At the GGA-PBEsol level, AuInSn in P4/nmm shows a ρ0λ along c of 12.97 10⁻¹⁶ Ω m².

According to r²SCAN, CaCu₂SiP in I4mm, #107 has a ρ0λ along c of 19.76 10⁻¹⁶ Ω m².

According to r²SCAN, CaHfNbIr₂ in I4̄m2, #119 has a ρ0λ along c of 15.98 10⁻¹⁶ Ω m².

At the GGA-PBEsol level, Cd₅Zn in P6̄m2, #187 shows a ρ0λ along c of 12.06 10⁻¹⁶ Ω m².

At the GGA-PBEsol level, Ca₂Mg₃Al in R3̄m, #166 shows a ρ0λ along c of 11.20 10⁻¹⁶ Ω m².

At the r²SCAN level, ZrTiSi in I4/mmm, #139 shows a ρ0λ along c of 11.54 10⁻¹⁶ Ω m² and an E − E(P6̄2m) of 38.35 meV atom⁻¹.

According to r²SCAN, CaScAs in P4/nmm, #129 has a ρ0λ along c of 47.40 10⁻¹⁶ Ω m².

According to r²SCAN, WZrGe2 in P-6m2 has a ρ0λ along c of 21.36 10⁻¹⁶ Ω m².

At the r²SCAN level, Au₅In in P4/mmm, #123 shows a ρ0λ along c of 10.84 10⁻¹⁶ Ω m².

According to r²SCAN, BaAgGe in P4/nmm, #129 has a ρ0λ along c of 222.2 10⁻¹⁶ Ω m².

According to r²SCAN, Ca₂PdZnP₂ in P6̄m2, #187 has a ρ0λ along c of 34.46 10⁻¹⁶ Ω m².

At the GGA-PBEsol level, La₂Al₃Ge in P6̄m2, #187 shows a ρ0λ along c of 26.20 10⁻¹⁶ Ω m².

According to r²SCAN, RbIn₄ in I4/mmm, #139 has a ρ0λ along c of 60.81 10⁻¹⁶ Ω m².

At the r²SCAN level, Hf3NbAl2 in P-3m1 shows a ρ0λ along c of 11.79 10⁻¹⁶ Ω m².

According to r²SCAN, LaPt₂Al₂ in P4/mmm, #123 (in the LaPt₂Zn₂ lattice) has a ρ0λ along c of 22.18 10⁻¹⁶ Ω m².

At the GGA-PBEsol level, ZrTi in P6̄m2, #187 (superlattice with 3/3 periodicity) shows a ρ0λ along c of 25.96 10⁻¹⁶ Ω m².

At the r²SCAN level, ZrCuAg in P4/nmm, #129 shows a ρ0λ along c of 16.38 10⁻¹⁶ Ω m².

At the GGA-PBEsol level, PdCuSi₂ in P4/mmm, #123 shows a ρ0λ along c of 6.752 10⁻¹⁶ Ω m².

At the SOGGA level, LuPt₂Al₃ in P6/mmm, #191 shows a ρ0λ along c of 13.70 10⁻¹⁶ Ω m².

According to r²SCAN, LaCuN in P42/mmc has a ρ0λ along c of 18.05 10⁻¹⁶ Ω m².

At the GGA-PBEsol level, Mg5Zn in R32 shows a ρ0λ along c of 10.33 10⁻¹⁶ Ω m².

According to r²SCAN, Au₂Cu₃ in R3̄m, #166 has a ρ0λ along c of 11.00 10⁻¹⁶ Ω m².

According to GGA-PBEsol, Au₄Si in I4̄2m, #121 has a ρ0λ along c of 27.25 10⁻¹⁶ Ω m².

According to r²SCAN, TiCuZn in P6₃/mmc, #194 has a ρ0λ along c of 8.871 10⁻¹⁶ Ω m².

According to r²SCAN, SrIrNiP₂ in I4̄m2, #119 has a ρ0λ along c of 23.14 10⁻¹⁶ Ω m².

At the GGA-PBEsol level, Pd5In in P-62m (on the lattice of Ag5In) shows a ρ0λ along c of 16.21 10⁻¹⁶ Ω m².

At the r²SCAN level, AlYZn₄ in P6/mmm, #191 shows a ρ0λ along c of 14.23 10⁻¹⁶ Ω m².

According to r²SCAN, MgTaSb in P4/nmm, #129 (in the MgHfSb lattice) has a ρ0λ along c of 60.27 10⁻¹⁶ Ω m².

At the GGA-PBEsol level, Y₂Ru₃Ni in R3̄m, #166 (in the Sc₂Ru₃Ni lattice) shows a ρ0λ along c of 59.27 10⁻¹⁶ Ω m².

According to r²SCAN, CdLaCuGa2 in I-4m2 has a ρ0λ along c of 11.15 10⁻¹⁶ Ω m².

At the r²SCAN level, Lu₃C₂ in P3̄m1, #164 shows a ρ0λ along c of 158.7 10⁻¹⁶ Ω m².

According to r²SCAN, ScNb₂Zn in P4/mmm, #123 has a ρ0λ along c of 13.83 10⁻¹⁶ Ω m².